DFT results

Within r²SCAN+rVV10, Y2Pt2O7 (space group Fd-3m) is found to have a heat of formation of -2.3 eV atom⁻¹.